Computed values

| formula | theory | remark | energy of the substitutional Ag above the most stable state of Ag there [eV] | energy of the pair of substitutional Ag and a vacancy on Au sites above the most stable state of Ag there [eV] | energy of the Ag interstitial or interstitialcy above the most stable state of Ag there [eV] |
|---|---|---|---|---|---|
| silver grain boundary diffusion in fcc gold at the Σ9 (221)[1-10] symmetric tilt GB | GGA-PBEsol | the same calculation in r2SCAN missed its lab check | 0.00 | 0.58 | 0.93 |